According to GGA-PBE, Na2MnCl4 (space group #55) (+1.5% uniaxial strain parallel to [001]) has a directionally averaged hole effective mass (harmonic mean) of 2.602 m_0, a maximum local spin moment of 4.467 μB, an elastic strain energy of 0.500 meV atom⁻¹ and a uniaxial tensile stress (negative in compression) of 0.520 GPa.
At the GFN1-xTB (tight binding) level, ordered Ge0.25Si0.75 (space group #8) (ε = +1% along [100], all other strain components zero) shows a directionally averaged hole effective mass (harmonic mean) of 0.256 m_0, an elastic strain energy of 1.025 meV atom⁻¹ and a uniaxial tensile stress (negative in compression) of 1.425 GPa.
According to GGA-PBE, GeZn5O6 (space group #156) has a directionally averaged hole effective mass (harmonic mean) of 2.989 m_0.
At the GGA-PBEsol level, MgCdGeSiO6 (space group #146) shows a directionally averaged hole effective mass (harmonic mean) of 1.992 m_0.
At the r²SCAN level, K4CdP2 (space group #166) (ε = +1.6% along [11-20], all other strain components zero) (remark: doubtful) shows a directionally averaged hole effective mass (harmonic mean) of 2.316 m_0.
According to PBE+D3, ordered GaSe0.25S0.75 (space group #156) (+1.6% (0001) biaxial strain) has a directionally averaged hole effective mass (harmonic mean) of 0.312 m_0.
At the LDA level, a sheet of ZrSSe (+1% biaxial strain in its plane) shows a directionally averaged hole effective mass (harmonic mean) of 0.187 m_0, an elastic strain energy of 2.272 meV atom⁻¹ and an avg. in-plane σ_2D (tension > 0) of 0.914 N/m.
At the r²SCAN level, Y3Sc2AlN6 (space group P2/m) shows a directionally averaged hole effective mass (harmonic mean) of 0.397 m_0.
At the GGA-PBEsol level, GaAlO3 (space group R3m) (+2% biaxial strain in the (0001) plane) shows a directionally averaged hole effective mass (harmonic mean) of 0.711 m_0, an elastic strain energy of 11.19 meV atom⁻¹ and a mean in-plane stress σ_∥ (positive = tensile) of 9.175 GPa.
According to GGA-PBE, Bi2FeAlO6 (space group #146) (+2.4% (11-20) biaxial strain, out-of-plane dimension fixed) (remark: doubtful) has a directionally averaged hole effective mass (harmonic mean) of 2.948 m_0.
At the GGA-PBE level, PbZrO3 (lead(II) zirconate) (space group #38) shows a directionally averaged hole effective mass (harmonic mean) of 0.611 m_0.
According to GGA-PBEsol, SnGeO4 (space group Pnc2) (+1.5% biaxial strain in the (001) plane) has a directionally averaged hole effective mass (harmonic mean) of 1.892 m_0, an elastic strain energy of 5.005 meV atom⁻¹ and a mean in-plane stress σ_∥ (positive = tensile) of 5.331 GPa.
At the GGA-PBEsol level, ordered Sc0.6In0.4N (space group #166) (ε = +2% along [0001], all other strain components zero) shows a directionally averaged hole effective mass (harmonic mean) of 0.407 m_0, an elastic strain energy of 5.327 meV atom⁻¹ and a uniaxial tensile stress (negative in compression) of 7.532 GPa.
At the LAK level, HfZr2TiO8 (space group #21) (remark: doubtful) shows a directionally averaged hole effective mass (harmonic mean) of 2.879 m_0.
According to LDA, TaNbO5 (space group Pmn21) (+1.5% biaxial strain in the (001) plane) has a directionally averaged hole effective mass (harmonic mean) of 2.155 m_0, an elastic strain energy of 5.766 meV atom⁻¹ and a mean in-plane stress σ_∥ (positive = tensile) of 4.619 GPa.
At the r²SCAN level, Ca2H3PO6 (space group #189) (remark: doubtful) shows a directionally averaged hole effective mass (harmonic mean) of 1.738 m_0.
At the rSCAN level, CrSi2 (space group P6422) shows a directionally averaged hole effective mass (harmonic mean) of 1.142 m_0. Measurements on it find a hole mass of 3.2 m_e (C40, density-of-states).
According to r²SCAN, BaSrZr2O6 (space group #225) (remark: doubtful) has a directionally averaged hole effective mass (harmonic mean) of 1.277 m_0.
According to GLLB-SC, ordered Hf0.75Zr0.25O2 (space group #111) (remark: doubtful) has a directionally averaged hole effective mass (harmonic mean) of 1.218 m_0.
According to PW91, Y3In5N8 (space group #35) (remark: doubtful) has a directionally averaged hole effective mass (harmonic mean) of 0.531 m_0.
According to LAK, Ga5PAs3Sb (space group Cm) has a directionally averaged hole effective mass (harmonic mean) of 0.165 m_0.
At the LAK level, In3ScAl2N6 (space group #157) shows a directionally averaged hole effective mass (harmonic mean) of 0.660 m_0.
According to LDA, OsSbS (space group P21/c) has a directionally averaged hole effective mass (harmonic mean) of 0.542 m_0.
According to GGA-PBE, NaLiNb2O6 (space group R3) (+1.5% uniaxial strain along [0001]) has a directionally averaged hole effective mass (harmonic mean) of 2.872 m_0, an elastic strain energy of 1.146 meV atom⁻¹ and a uniaxial tensile stress (negative in compression) of 2.344 GPa.